Relaxed structures from a DFT study of the reaction O-H* + Co(iPr-amd)2 → O-Co(iPr-amd)* + HiPr-amd (first ligand exchange; iPr-amd = N,N'-diisopropylacetamidinato) on hydroxylated α-Al2O3(0001), with 15.3 bridging OH per nm²

They can include metastable forms and reference structures, such as a clean host or a free molecule. Learned potentials proposed many of the starting structures, and made any amorphous part.

A slab (Al49C8CoH37N2O84, net moment 1 μB), relaxed in r2SCAN+rVV10 with the first 35 atoms held:
181
Lattice="12.5758 0 0 -6.2879 10.891 0 0 0 27.5" pbc="T T F"
Al 0.001 0 6
Al 8.085 1.556 6
Al 3.594 3.112 6
Al -0.897 4.668 6
Al 7.187 6.224 6
Al 2.696 7.78 6
Al -1.796 9.335 6
O 11.002 0.59 6.137
O 1.299 1.069 6.137
O 3.871 1.453 6.137
O 6.511 2.146 6.137
O 9.383 2.625 6.137
O -0.621 3.009 6.137
O 2.019 3.702 6.137
O 4.892 4.181 6.137
O 7.464 4.565 6.137
O -2.472 5.258 6.137
O 0.401 5.737 6.137
O 2.972 6.121 6.137
O 5.612 6.814 6.137
O -4.091 7.293 6.137
O -1.519 7.677 6.137
O 1.121 8.369 6.137
O 3.994 8.848 6.137
O 6.565 9.233 6.137
O -3.37 9.925 6.137
O -0.498 10.404 6.137
O 2.074 10.789 6.137
Al 5.391 1.038 7.002
Al 0.899 2.594 7.002
Al 8.984 4.149 7.002
Al 4.492 5.705 7.002
Al 0.001 7.261 7.002
Al -4.491 8.817 7.002
Al 3.594 10.373 7.002
Al 2.696 0.519 7.282
Al 10.78 2.073 7.281
Al 6.289 3.63 7.281
Al 1.797 5.187 7.28
Al -2.695 6.743 7.279
Al 5.39 8.298 7.281
Al 0.899 9.855 7.281
O 4.274 0.069 8.28
O 6.788 0.561 8.275
O 9.6 0.932 8.278
O -0.213 1.618 8.281
O 2.297 2.119 8.285
O 5.105 2.494 8.282
O 7.869 3.176 8.28
O 10.38 3.669 8.275
O 0.616 4.043 8.281
O 3.376 4.732 8.283
O 5.888 5.224 8.282
O 8.698 5.599 8.279
O -1.118 6.287 8.273
O 1.399 6.782 8.279
O 4.207 7.155 8.278
O 6.973 7.843 8.281
O -3.09 8.338 8.278
O -0.286 8.711 8.277
O 2.479 9.401 8.278
O 4.995 9.892 8.276
O -4.771 10.268 8.28
Al -0.902 4.666 9.139
Al 8.087 1.552 9.153
Al 3.595 3.113 9.154
Al 7.189 6.222 9.152
Al 2.696 7.783 9.158
Al -1.795 9.337 9.156
Al -6.283 10.885 9.151
Al 5.388 1.041 9.612
Al 0.898 2.591 9.615
Al 8.974 4.144 9.61
Al 4.49 5.712 9.608
Al -0.004 7.266 9.602
Al -4.485 8.812 9.614
Al 3.593 10.368 9.611
O 0.188 5.626 10.446
O 8.363 0.127 10.454
O 11.193 0.468 10.465
O 1.123 0.963 10.472
O 3.864 1.683 10.462
O 6.696 2.04 10.462
O 9.196 2.516 10.467
O -0.632 3.214 10.455
O 2.198 3.604 10.494
O 4.686 4.088 10.489
O 7.459 4.788 10.465
O -2.296 5.134 10.467
O 2.97 6.339 10.46
O 5.8 6.704 10.465
O 8.307 7.184 10.471
O -1.516 7.883 10.465
O 1.302 8.26 10.462
O 3.809 8.738 10.46
O 6.573 9.454 10.463
O -3.176 9.8 10.471
O -0.685 10.3 10.456
Al 2.715 0.502 11.385
Al 10.775 2.045 11.387
Al 6.29 3.633 11.385
Al 1.752 5.228 11.361
Al -2.68 6.73 11.395
Al 5.392 8.299 11.384
Al 0.908 9.876 11.383
Al -0.005 0.014 11.724
Al 8.063 1.581 11.731
Al 3.557 3.128 11.731
Al -0.943 4.629 11.7
Al 7.172 6.248 11.723
Al 2.661 7.781 11.741
Al -1.779 9.329 11.733
O 5.113 2.675 12.548
O 0.614 4.188 12.55
O 6.916 0.466 12.583
H 4.865 0.559 12.635
O 9.601 1.079 12.56
O -0.419 1.529 12.631
O 2.469 1.992 12.638
O 7.654 3.104 12.631
O 10.516 3.516 12.605
O 6.023 5.126 12.596
H 4.013 5.249 12.59
O 8.711 5.763 12.573
O -1.314 6.132 12.649
O 1.542 6.651 12.615
O 4.227 7.328 12.562
O 6.772 7.768 12.627
O -2.896 8.197 12.625
H 7.52 8.388 12.65
O -0.231 8.968 12.609
O 2.291 9.332 12.603
O 5.151 9.779 12.607
H 3.051 9.936 12.627
O -4.751 10.428 12.571
O -2.199 10.864 12.614
H 0.321 2.159 12.655
H 8.403 3.723 12.663
O 3.196 4.71 12.688
H -0.448 6.565 12.698
H 0.184 8.106 12.745
H 7.184 0.094 13.426
H 2.906 1.664 13.429
H -1.668 3.246 13.438
H 5.532 9.487 13.438
H 9.777 1.304 13.473
H 5.371 2.778 13.462
H 0.709 4.525 13.452
H 6.354 4.853 13.454
H 8.865 6.04 13.476
H 4.371 7.57 13.478
H -2.492 7.95 13.461
H -4.591 10.691 13.477
Co 2.334 5.84 14.103
H 1.042 8.63 14.589
H 3.965 3.073 14.771
H 1.433 2.75 14.901
H -0.948 7.207 15.067
N 1.656 6.932 15.488
C 0.914 8.175 15.572
H -1.125 8.89 15.595
N 2.603 5.029 15.811
C -0.586 7.956 15.776
C 3.994 3.057 15.861
C 1.495 2.843 15.989
H 4.094 2.023 16.2
H 4.868 3.624 16.186
H 0.569 3.303 16.34
H 1.562 1.839 16.418
C 2.71 3.695 16.368
C 1.874 6.002 16.391
H 2.574 9.306 16.373
H 1.008 10.121 16.497
C 1.513 9.156 16.579
H -0.821 7.613 16.786
H 2.762 3.765 17.464
H 1.41 8.816 17.612
C 1.412 5.972 17.815
H 0.827 5.07 18.006
H 0.802 6.836 18.055
H 2.272 5.949 18.491

A slab (Al49C8CoH37N2O84, net moment 1 μB), relaxed in r2SCAN+rVV10 with the first 35 atoms held:
181
Lattice="12.5758 0 0 -6.2879 10.891 0 0 0 27.5" pbc="T T F"
Al 0.001 0 6
Al 8.085 1.556 6
Al 3.594 3.112 6
Al -0.897 4.668 6
Al 7.187 6.224 6
Al 2.696 7.78 6
Al -1.796 9.335 6
O 11.002 0.59 6.137
O 1.299 1.069 6.137
O 3.871 1.453 6.137
O 6.511 2.146 6.137
O 9.383 2.625 6.137
O -0.621 3.009 6.137
O 2.019 3.702 6.137
O 4.892 4.181 6.137
O 7.464 4.565 6.137
O -2.472 5.258 6.137
O 0.401 5.737 6.137
O 2.972 6.121 6.137
O 5.612 6.814 6.137
O -4.091 7.293 6.137
O -1.519 7.677 6.137
O 1.121 8.369 6.137
O 3.994 8.848 6.137
O 6.565 9.233 6.137
O -3.37 9.925 6.137
O -0.498 10.404 6.137
O 2.074 10.789 6.137
Al 5.391 1.038 7.002
Al 0.899 2.594 7.002
Al 8.984 4.149 7.002
Al 4.492 5.705 7.002
Al 0.001 7.261 7.002
Al -4.491 8.817 7.002
Al 3.594 10.373 7.002
Al 2.696 0.519 7.282
Al 10.78 2.073 7.281
Al 6.289 3.63 7.281
Al 1.797 5.187 7.28
Al -2.694 6.743 7.279
Al 5.39 8.298 7.281
Al 0.899 9.855 7.281
O 4.273 0.069 8.28
O 6.788 0.561 8.275
O 9.6 0.932 8.278
O -0.213 1.618 8.28
O 2.297 2.12 8.285
O 5.105 2.494 8.283
O 7.869 3.176 8.28
O 10.38 3.668 8.275
O 0.616 4.043 8.281
O 3.376 4.732 8.283
O 5.889 5.224 8.282
O 8.699 5.599 8.278
O -1.118 6.287 8.273
O 1.399 6.782 8.278
O 4.207 7.155 8.278
O 6.973 7.843 8.281
O -3.09 8.338 8.278
O -0.286 8.711 8.277
O 2.479 9.401 8.278
O 4.995 9.892 8.276
O -4.771 10.267 8.279
Al -0.902 4.666 9.14
Al 8.087 1.552 9.153
Al 3.594 3.114 9.155
Al 7.19 6.222 9.151
Al 2.696 7.782 9.157
Al -1.795 9.338 9.155
Al -6.284 10.885 9.151
Al 5.387 1.041 9.612
Al 0.898 2.59 9.615
Al 8.976 4.143 9.61
Al 4.49 5.713 9.607
Al -0.005 7.265 9.602
Al -4.485 8.813 9.614
Al 3.592 10.368 9.61
O 0.188 5.626 10.447
O 8.362 0.127 10.454
O 11.192 0.467 10.465
O 1.122 0.962 10.47
O 3.865 1.686 10.465
O 6.694 2.04 10.465
O 9.195 2.515 10.467
O -0.631 3.215 10.455
O 2.199 3.606 10.492
O 4.688 4.09 10.491
O 7.461 4.788 10.462
O -2.295 5.134 10.468
O 2.97 6.34 10.46
O 5.801 6.703 10.465
O 8.308 7.185 10.471
O -1.517 7.883 10.465
O 1.301 8.26 10.462
O 3.809 8.737 10.46
O 6.572 9.453 10.463
O -3.177 9.801 10.471
O -0.685 10.301 10.455
Al 2.714 0.505 11.387
Al 10.775 2.044 11.387
Al 6.29 3.632 11.383
Al 1.751 5.228 11.361
Al -2.678 6.73 11.396
Al 5.392 8.299 11.383
Al 0.907 9.875 11.383
Al -0.006 0.014 11.724
Al 8.062 1.578 11.732
Al 3.555 3.131 11.732
Al -0.943 4.629 11.702
Al 7.174 6.25 11.72
Al 2.66 7.78 11.74
Al -1.782 9.332 11.732
O 0.616 4.188 12.549
O 6.916 0.463 12.584
H 4.856 0.566 12.645
O 9.601 1.077 12.56
O -0.42 1.528 12.629
O 2.453 1.997 12.623
O 5.108 2.679 12.56
O 7.657 3.103 12.631
O 10.514 3.515 12.603
O 6.04 5.12 12.604
H 4.016 5.256 12.586
O 8.712 5.764 12.573
O 1.538 6.648 12.615
O 4.229 7.325 12.557
O 6.771 7.765 12.63
O -2.895 8.197 12.626
O -0.233 8.963 12.604
O 2.29 9.329 12.604
O 5.151 9.777 12.607
H 3.05 9.933 12.628
O -4.751 10.426 12.569
O -2.203 10.866 12.615
H 0.323 2.154 12.66
H 8.412 3.715 12.656
O 3.2 4.718 12.688
O -1.317 6.129 12.655
H -0.449 6.553 12.727
H 0.172 8.091 12.707
H 7.518 8.387 12.652
H 7.187 0.09 13.426
H 2.844 1.692 13.445
H -1.675 3.246 13.439
H 6.444 4.818 13.421
H 5.53 9.485 13.438
H 9.775 1.302 13.473
H 5.343 2.823 13.476
H 0.714 4.506 13.457
H 8.867 6.043 13.475
H 4.38 7.56 13.474
H -2.482 7.946 13.457
H -4.579 10.672 13.477
Co 2.348 5.86 14.1
H 0.884 8.563 14.537
H 3.728 2.97 14.778
H 5.4 4.929 15.182
H -0.957 7.116 15.311
N 1.689 6.972 15.478
C 0.901 8.184 15.558
N 2.852 5.201 15.809
H -1.155 8.798 15.84
C 3.602 2.905 15.86
C -0.547 7.897 15.955
H 2.596 2.529 16.055
H 2.574 9.449 16.084
H 0.992 10.223 16.244
H 4.331 2.199 16.263
C 5.214 4.8 16.251
C 3.782 4.299 16.446
C 2.24 6.234 16.416
C 1.54 9.29 16.398
H 5.949 4.103 16.662
H 5.354 5.774 16.724
H -0.626 7.559 16.993
H 3.575 4.254 17.524
H 1.531 9.078 17.468
C 2.199 6.453 17.897
H 3.111 6.944 18.245
H 1.351 7.074 18.173
H 2.115 5.499 18.419

A slab (Al49C8CoH37N2O84, net moment 1 μB), relaxed in r2SCAN+rVV10 with the first 35 atoms held:
181
Lattice="12.5758 0 0 -6.2879 10.891 0 0 0 27.5" pbc="T T F"
Al 0.001 0 6
Al 8.085 1.556 6
Al 3.594 3.112 6
Al -0.897 4.668 6
Al 7.187 6.224 6
Al 2.696 7.78 6
Al -1.796 9.335 6
O 11.002 0.59 6.137
O 1.299 1.069 6.137
O 3.871 1.453 6.137
O 6.511 2.146 6.137
O 9.383 2.625 6.137
O -0.621 3.009 6.137
O 2.019 3.702 6.137
O 4.892 4.181 6.137
O 7.464 4.565 6.137
O -2.472 5.258 6.137
O 0.401 5.737 6.137
O 2.972 6.121 6.137
O 5.612 6.814 6.137
O -4.091 7.293 6.137
O -1.519 7.677 6.137
O 1.121 8.369 6.137
O 3.994 8.848 6.137
O 6.565 9.233 6.137
O -3.37 9.925 6.137
O -0.498 10.404 6.137
O 2.074 10.789 6.137
Al 5.391 1.038 7.002
Al 0.899 2.594 7.002
Al 8.984 4.149 7.002
Al 4.492 5.705 7.002
Al 0.001 7.261 7.002
Al -4.491 8.817 7.002
Al 3.594 10.373 7.002
Al 2.696 0.519 7.282
Al 10.78 2.073 7.281
Al 6.289 3.63 7.281
Al 1.797 5.187 7.28
Al -2.694 6.743 7.279
Al 5.39 8.298 7.281
Al 0.899 9.855 7.281
O 4.273 0.069 8.28
O 6.788 0.561 8.276
O 9.6 0.932 8.278
O -0.213 1.618 8.28
O 2.297 2.12 8.285
O 5.105 2.494 8.283
O 7.869 3.176 8.28
O 10.38 3.669 8.276
O 0.616 4.043 8.281
O 3.376 4.732 8.283
O 5.888 5.224 8.281
O 8.699 5.599 8.278
O -1.118 6.287 8.273
O 1.399 6.782 8.279
O 4.207 7.155 8.278
O 6.973 7.843 8.28
O -3.09 8.338 8.278
O -0.286 8.711 8.277
O 2.479 9.401 8.278
O 4.995 9.892 8.276
O -4.771 10.267 8.279
Al -0.902 4.666 9.141
Al 8.087 1.552 9.153
Al 3.594 3.114 9.155
Al 7.19 6.221 9.15
Al 2.696 7.782 9.157
Al -1.795 9.337 9.155
Al -6.283 10.886 9.151
Al 5.387 1.041 9.612
Al 0.898 2.591 9.615
Al 8.976 4.143 9.611
Al 4.49 5.712 9.607
Al -0.004 7.265 9.602
Al -4.485 8.813 9.613
Al 3.592 10.368 9.61
O 0.188 5.626 10.449
O 8.362 0.127 10.454
O 11.192 0.467 10.466
O 1.122 0.961 10.469
O 3.865 1.685 10.464
O 6.693 2.04 10.465
O 9.195 2.515 10.468
O -0.631 3.215 10.456
O 2.199 3.606 10.492
O 4.687 4.09 10.491
O 7.46 4.787 10.462
O -2.295 5.134 10.468
O 2.97 6.34 10.46
O 5.801 6.703 10.464
O 8.308 7.184 10.47
O -1.517 7.883 10.465
O 1.302 8.259 10.462
O 3.809 8.738 10.459
O 6.571 9.454 10.461
O -3.176 9.8 10.47
O -0.685 10.3 10.455
Al 2.714 0.503 11.386
Al 10.775 2.045 11.388
Al 6.289 3.632 11.384
Al 1.752 5.228 11.363
Al -2.678 6.73 11.395
Al 5.392 8.3 11.381
Al 0.908 9.875 11.382
Al -0.006 0.014 11.724
Al 8.061 1.578 11.732
Al 3.554 3.129 11.731
Al -0.942 4.63 11.704
Al 7.174 6.25 11.718
Al 2.661 7.78 11.741
Al -1.78 9.332 11.732
O 6.915 0.462 12.583
H 4.855 0.566 12.644
O 9.6 1.077 12.56
O -0.42 1.528 12.629
O 2.452 1.994 12.621
O 5.106 2.68 12.562
O 7.656 3.103 12.631
O 10.513 3.515 12.603
O 0.617 4.189 12.551
O 6.038 5.122 12.602
H 4.019 5.25 12.585
O 8.71 5.763 12.572
O 1.541 6.649 12.618
O 4.231 7.326 12.557
O 6.773 7.768 12.625
O -2.896 8.198 12.625
H 7.521 8.389 12.646
O -0.232 8.959 12.605
O 2.291 9.33 12.601
O 5.151 9.777 12.608
H 3.05 9.936 12.623
O -4.752 10.424 12.566
O -2.203 10.865 12.614
H 0.323 2.155 12.658
H 8.411 3.715 12.656
O 3.2 4.716 12.687
O -1.321 6.128 12.658
H -0.456 6.554 12.744
H 0.177 8.088 12.698
H 7.186 0.088 13.424
H 2.842 1.685 13.441
H -1.678 3.247 13.441
H 6.44 4.824 13.422
H 5.539 9.482 13.435
H 9.775 1.297 13.474
H 5.338 2.824 13.478
H 0.72 4.501 13.46
H 8.869 6.039 13.474
H 4.384 7.564 13.473
H -2.484 7.943 13.455
H -4.579 10.664 13.476
Co 2.363 5.867 14.1
H 0.811 8.538 14.57
H 3.669 2.937 14.786
H 5.446 4.754 15.189
N 1.754 7.005 15.49
H 2.85 9.48 15.47
C 1.065 8.276 15.596
N 2.908 5.222 15.801
C 3.52 2.885 15.866
H 2.488 2.575 16.043
H -0.852 7.35 15.951
H 1.426 10.359 16.042
C 1.962 9.407 16.102
H 4.195 2.136 16.284
C 5.243 4.669 16.259
H -0.821 9.092 16.267
C 3.78 4.268 16.447
C 2.36 6.287 16.41
C -0.252 8.164 16.364
H 5.925 3.933 16.694
H 5.446 5.643 16.708
H 2.277 9.271 17.138
H -0.102 7.969 17.428
H 3.56 4.241 17.523
C 2.442 6.55 17.882
H 3.482 6.679 18.192
H 1.884 7.438 18.16
H 2.041 5.699 18.437

A slab (Al49C8CoH37N2O84, net moment 3 μB), relaxed in r2SCAN+rVV10 with the first 35 atoms held:
181
Lattice="12.5758 0 0 -6.2879 10.891 0 0 0 27.5" pbc="T T F"
Al 0.001 0 6
Al 8.085 1.556 6
Al 3.594 3.112 6
Al -0.897 4.668 6
Al 7.187 6.224 6
Al 2.696 7.78 6
Al -1.796 9.335 6
O 11.002 0.59 6.137
O 1.299 1.069 6.137
O 3.871 1.453 6.137
O 6.511 2.146 6.137
O 9.383 2.625 6.137
O -0.621 3.009 6.137
O 2.019 3.702 6.137
O 4.892 4.181 6.137
O 7.464 4.565 6.137
O -2.472 5.258 6.137
O 0.401 5.737 6.137
O 2.972 6.121 6.137
O 5.612 6.814 6.137
O -4.091 7.293 6.137
O -1.519 7.677 6.137
O 1.121 8.369 6.137
O 3.994 8.848 6.137
O 6.565 9.233 6.137
O -3.37 9.925 6.137
O -0.498 10.404 6.137
O 2.074 10.788 6.137
Al 5.39 1.038 7.002
Al 0.899 2.594 7.002
Al 8.984 4.149 7.002
Al 4.492 5.705 7.002
Al 0.001 7.261 7.002
Al -4.49 8.817 7.002
Al 3.594 10.373 7.002
Al 2.694 0.521 7.282
Al 10.782 2.075 7.282
Al 6.288 3.632 7.281
Al 1.797 5.185 7.283
Al -2.694 6.741 7.28
Al 5.391 8.298 7.28
Al 0.899 9.854 7.278
O 4.276 0.066 8.282
O 6.789 0.557 8.282
O 9.599 0.932 8.28
O -0.216 1.621 8.282
O 2.297 2.116 8.28
O 5.105 2.488 8.281
O 7.868 3.175 8.282
O 10.382 3.671 8.279
O 0.613 4.044 8.277
O 3.378 4.732 8.277
O 5.891 5.225 8.277
O 8.698 5.599 8.278
O -1.118 6.292 8.28
O 1.396 6.785 8.276
O 4.21 7.158 8.275
O 6.972 7.844 8.281
O -3.091 8.336 8.28
O -0.287 8.714 8.275
O 2.481 9.402 8.276
O 4.994 9.894 8.281
O -4.773 10.267 8.28
Al 8.089 1.554 9.148
Al 2.697 7.779 9.138
Al -1.795 9.333 9.14
Al 0.005 0.002 9.154
Al 3.588 3.115 9.158
Al -0.895 4.669 9.152
Al 7.186 6.219 9.152
Al 5.383 1.046 9.609
Al 0.9 2.602 9.621
Al 8.979 4.148 9.611
Al 4.487 5.702 9.613
Al 0.003 7.254 9.613
Al -4.498 8.813 9.611
Al 3.6 10.367 9.61
O 2.963 6.336 10.441
O 1.294 8.289 10.447
O 8.373 0.118 10.466
O 11.186 0.472 10.473
O 1.11 0.961 10.467
O 3.865 1.676 10.464
O 6.697 2.028 10.472
O 9.199 2.516 10.468
O -0.625 3.224 10.47
O 2.194 3.599 10.481
O 4.707 4.073 10.465
O 7.462 4.784 10.466
O -2.296 5.14 10.468
O 0.198 5.624 10.457
O 5.801 6.698 10.463
O 8.304 7.186 10.469
O -1.507 7.902 10.481
O 3.801 8.739 10.469
O 6.563 9.453 10.467
O -3.186 9.809 10.463
O -0.683 10.301 10.472
Al 0.91 9.869 11.346
Al 2.689 0.52 11.385
Al 10.784 2.063 11.394
Al 6.285 3.627 11.39
Al -2.693 6.731 11.392
Al 5.391 8.292 11.392
Al 1.774 5.221 11.466
Al 12.552 0.013 11.73
Al 8.076 1.586 11.719
Al 3.559 3.145 11.724
Al -0.928 4.665 11.717
Al 7.164 6.239 11.724
Al 2.676 7.729 11.687
Al -1.83 9.345 11.699
O 4.231 7.309 12.536
O 6.973 0.432 12.609
H 4.787 0.646 12.611
O 9.602 1.087 12.581
O -0.422 1.534 12.635
O 2.441 1.994 12.604
O 5.107 2.642 12.567
O 7.661 3.094 12.633
O 10.523 3.539 12.614
O 0.596 4.231 12.611
O 3.164 4.643 12.637
O 6.044 5.104 12.615
O 8.707 5.767 12.575
O -1.324 6.192 12.626
H -0.509 6.722 12.606
O 1.525 6.703 12.572
O 6.769 7.763 12.629
O -2.926 8.218 12.62
O 5.132 9.772 12.617
O -4.767 10.425 12.567
O -2.213 10.874 12.614
H 0.328 2.153 12.674
H 8.41 3.714 12.662
H 3.883 5.292 12.693
H 7.522 8.377 12.651
O -0.291 8.969 12.699
O 2.253 9.252 12.657
H 3.029 9.835 12.769
H 7.412 0.157 13.419
H -1.635 3.273 13.438
H 6.445 4.818 13.439
H -2.495 7.934 13.431
H 5.527 9.465 13.437
H -0.39 9.628 13.399
H 9.769 1.391 13.473
H 2.81 1.735 13.451
H 5.265 2.916 13.471
H 0.745 4.665 13.455
H 8.864 6.045 13.477
H 4.361 7.449 13.472
H -4.596 10.681 13.473
Co 1.136 7.908 14.005
H 5.695 0.298 14.81
H 1.875 4.973 15.017
H 8.259 0.288 15.237
H -0.606 4.926 15.308
N 1.265 6.786 15.646
N 0.64 8.897 15.761
C 5.542 0.027 15.858
C 1.419 5.372 15.932
H -1.645 10.301 15.915
H 0.21 3.575 16.123
C 0.075 4.66 16.121
C 8.02 0.125 16.292
H 5.365 0.954 16.41
C 0.829 7.759 16.436
C 0.461 10.174 16.424
H 2.584 10.504 16.743
H 7.904 1.102 16.767
H 3.346 5.595 16.889
H 2.643 3.979 17.042
C 2.415 5.048 17.049
H -0.406 4.94 17.061
H 0.282 10.025 17.496
C 0.581 7.627 17.914
H 2.038 5.298 18.041
H 0.429 6.59 18.193
H -0.295 8.2 18.218
H 1.437 8.005 18.48

A molecule (C8H18N2), relaxed in r2SCAN+rVV10:
28
C8H18N2
H -0.535 -2.426 -0.088
C -1.948 -0.508 -1.786
C -0.545 -1.105 -1.729
C -0.394 -2.291 -2.667
N -0.19 -1.527 -0.381
C 0.108 -0.628 0.613
C 0.275 -1.254 1.979
N 0.248 0.61 0.322
C 0.671 1.553 1.339
C -0.13 2.839 1.171
C 2.167 1.822 1.19
H -2.696 -1.263 -1.529
H -2.17 -0.14 -2.79
H -2.028 0.325 -1.089
H 0.173 -0.326 -1.994
H -0.632 -2.001 -3.691
H 0.624 -2.683 -2.645
H -1.079 -3.097 -2.387
H -0.46 -0.853 2.678
H 0.156 -2.336 1.94
H 1.263 -1.038 2.384
H 0.492 1.176 2.358
H 0.172 3.587 1.908
H 0.031 3.246 0.171
H -1.197 2.647 1.288
H 2.745 0.907 1.329
H 2.374 2.2 0.187
H 2.508 2.561 1.919
